Calculated properties

HSE06 on r²SCAN geometries gives AlN (P63mc) with S on 2.78% of the N sites (1.3×10²¹ cm⁻³) (periodic array of neutral dopants, at the undoped r2SCAN lattice, site symmetry m, no spin-orbit coupling) (remark: not checked against measurements) a shift on doping of the lowest level into which the conduction band edge splits (majority spin) of -1.526 eV, a spectral weight of the lowest level into which the conduction band edge splits (majority spin) of 15 %, a shift on doping of the second-lowest level into which the conduction band edge splits (majority spin) of 0.091 eV and a spectral weight of the second-lowest level into which the conduction band edge splits (majority spin) of 76 %.
TASK on r²SCAN+rVV10 geometries predicts that 2H-MoSe$_2$ (P63/mmc) with a substitutional Sn_Mo density of 6.7×10²⁰ cm⁻³ (4.17% of the Mo sublattice) (layered bulk, neutral dopants in a periodic supercell, undoped r2SCAN+rVV10 lattice parameters, without SOC) (remark: not checked against measurements) has a shift on doping of the lowest level into which the conduction band edge splits (majority spin) of -0.384 eV, a spectral weight of the lowest level into which the conduction band edge splits (majority spin) of 9 %, a shift on doping of the second-lowest level into which the conduction band edge splits (majority spin) of -0.183 eV, a spectral weight of the second-lowest level into which the conduction band edge splits (majority spin) of 12 %, a shift on doping of the third-lowest level into which the conduction band edge splits (majority spin) of -0.105 eV and a spectral weight of the third-lowest level into which the conduction band edge splits (majority spin) of 37 %.
LAK on r²SCAN geometries predicts that In2O3 (Ia-3) with Pb on 6.25% of the In sites (1.9×10²¹ cm⁻³) (periodic array of neutral dopants, site beside 6 O, at the undoped r2SCAN lattice, site symmetry 2, no spin-orbit coupling) (remark: not checked against measurements; another form is close in energy, and other methods may prefer it; its carriers are neither clearly free nor bound; the conduction band edge is ill-defined) has a shift on doping of the lowest level into which the conduction band edge splits (majority spin) of -0.592 eV, a spectral weight of the lowest level into which the conduction band edge splits (majority spin) of 79 %, a shift on doping of the second-lowest level into which the conduction band edge splits (majority spin) of 1.453 eV and a spectral weight of the second-lowest level into which the conduction band edge splits (majority spin) of 19 %.
TASK on r²SCAN geometries predicts that Zn$_2$SnO$_4$ (P$_{4122}$) with a 6.25% W fraction on the Sn sublattice (7.7×10²⁰ cm⁻³) (non-SOC calculation, ordered array of neutral impurities, host at its undoped r2SCAN lattice constants) (remark: not checked against measurements; dopant states pin the Fermi level, so the carrier count is an estimate) has a shift on doping of the lowest level into which the conduction band edge splits (majority spin) of -0.019 eV, a spectral weight of the lowest level into which the conduction band edge splits (majority spin) of 28 %, a shift on doping of the second-lowest level into which the conduction band edge splits (majority spin) of 0.054 eV and a spectral weight of the second-lowest level into which the conduction band edge splits (majority spin) of 70 %.
r²SCAN on r²SCAN+rVV10 geometries predicts that 2H-WS$_2$ (P63/mmc) with a substitutional Zr_W density of 7.7×10²⁰ cm⁻³ (4.17% of the W sublattice) (layered bulk, neutral dopants in a periodic supercell, undoped r2SCAN+rVV10 lattice parameters, without SOC) (remark: not checked against measurements; its carriers just fill a band of the ordered array, and might be free in a random alloy) has a shift on doping of the lowest level into which the conduction band edge splits of -0.031 eV, a spectral weight of the lowest level into which the conduction band edge splits of 21 %, a shift on doping of the second-lowest level into which the conduction band edge splits of 0.031 eV, a spectral weight of the second-lowest level into which the conduction band edge splits of 35 %, a shift on doping of the third-lowest level into which the conduction band edge splits of 0.097 eV and a spectral weight of the third-lowest level into which the conduction band edge splits of 38 %.
TASK on r²SCAN+rVV10 geometries gives 2H-MoTe$_2$ (P63/mmc) with a substitutional Hf_Mo density of 5.4×10²⁰ cm⁻³ (4.17% of the Mo sublattice) (bulk layered, fixed cell of the undoped crystal (r2SCAN+rVV10), periodic neutral dopants, C2v site, SOC excluded) (remark: not checked against measurements; another form is close in energy, and other methods may prefer it) a shift on doping of the lowest level into which the conduction band edge splits (majority spin) of -0.392 eV, a spectral weight of the lowest level into which the conduction band edge splits (majority spin) of 7 %, a shift on doping of the second-lowest level into which the conduction band edge splits (majority spin) of -0.056 eV, a spectral weight of the second-lowest level into which the conduction band edge splits (majority spin) of 18 %, a shift on doping of the third-lowest level into which the conduction band edge splits (majority spin) of 0.011 eV and a spectral weight of the third-lowest level into which the conduction band edge splits (majority spin) of 51 %.
r2SCAN predicts that AlSb (space group F-43m) doped with 5.4×10²⁰ cm⁻³ C occupying 3.12% of the Sb sublattice (periodically repeated neutral impurity, at the pure host's r2SCAN+rVV10 lattice constants, SOC not included) (remark: not checked against measurements) has a shift on doping of the lowest level into which the conduction band edge splits of -0.036 eV, a spectral weight of the lowest level into which the conduction band edge splits of 57 %, a shift on doping of the second-lowest level into which the conduction band edge splits of 0.078 eV and a spectral weight of the second-lowest level into which the conduction band edge splits of 34 %.
HSE06 on r²SCAN geometries predicts that hexagonal SiC (4H, P6₃mc) containing 7.6×10²⁰ Pb atoms/cm³ in place of 1.56% of the C atoms (ordered array of neutral impurities on hexagonal (h) sites, 4 nearest-neighbor Si, pure host's r2SCAN lattice, local symmetry 3m, spin-orbit coupling neglected) (remark: not checked against measurements; another form is close in energy, and other methods may prefer it) has a shift on doping of the lowest level into which the conduction band edge splits of -0.212 eV, a spectral weight of the lowest level into which the conduction band edge splits of 25 %, a shift on doping of the second-lowest level into which the conduction band edge splits of 0.033 eV and a spectral weight of the second-lowest level into which the conduction band edge splits of 71 %.
TASK on r²SCAN geometries gives SiGe (space group F-43m) doped with 3.7×10²⁰ cm⁻³ S occupying 1.56% of the Si sublattice (chemically ordered alloy, ordered neutral dopants, lattice constants fixed at pristine r2SCAN values, dopant site symmetry -43m, SOC neglected) (remark: not checked against measurements; another form is close in energy, and other methods may prefer it; its carriers are neither clearly free nor bound; the conduction band edge is ill-defined) a shift on doping of the lowest level into which the conduction band edge splits of -0.299 eV, a spectral weight of the lowest level into which the conduction band edge splits of 25 %, a shift on doping of the second-lowest level into which the conduction band edge splits of -0.003 eV, a spectral weight of the second-lowest level into which the conduction band edge splits of 40 %, a shift on doping of the third-lowest level into which the conduction band edge splits of 0.121 eV and a spectral weight of the third-lowest level into which the conduction band edge splits of 33 %.
TASK on r²SCAN geometries gives GaSb (space group F-43m) doped with 5.5×10²⁰ cm⁻³ Si occupying 3.12% of the Ga sublattice (periodically repeated neutral impurity, at the pure host's r2SCAN+rVV10 lattice constants, SOC not included) (remark: not checked against measurements) a shift on doping of the lowest level into which the conduction band edge splits of -0.135 eV, a spectral weight of the lowest level into which the conduction band edge splits of 76 %, a shift on doping of the second-lowest level into which the conduction band edge splits of 0.106 eV and a spectral weight of the second-lowest level into which the conduction band edge splits of 22 %.
TASK on r²SCAN+rVV10 geometries predicts that 2H-WS$_2$ (P63/mmc) with a substitutional Sn_W density of 7.7×10²⁰ cm⁻³ (4.17% of the W sublattice) (layered bulk, neutral dopants in a periodic supercell, undoped r2SCAN+rVV10 lattice parameters, without SOC) (remark: not checked against measurements; its carriers are neither clearly free nor bound) has a shift on doping of the lowest level into which the conduction band edge splits of -0.279 eV, a spectral weight of the lowest level into which the conduction band edge splits of 9 %, a shift on doping of the second-lowest level into which the conduction band edge splits of -0.147 eV, a spectral weight of the second-lowest level into which the conduction band edge splits of 15 %, a shift on doping of the third-lowest level into which the conduction band edge splits of 0.006 eV and a spectral weight of the third-lowest level into which the conduction band edge splits of 34 %.
TASK on r²SCAN geometries predicts that Zn$_2$SnO$_4$ (P$_{4122}$) with a 3.12% Sb fraction on the Zn sublattice (7.7×10²⁰ cm⁻³) (uncharged dopants in a regular array, each next to 4 oxygen atoms, r2SCAN lattice as before doping, point symmetry 2 at the dopant, SOC ignored) (remark: not checked against measurements) has a shift on doping of the lowest level into which the conduction band edge splits of -2.047 eV, a spectral weight of the lowest level into which the conduction band edge splits of 16 %, a shift on doping of the second-lowest level into which the conduction band edge splits of 0.193 eV and a spectral weight of the second-lowest level into which the conduction band edge splits of 82 %.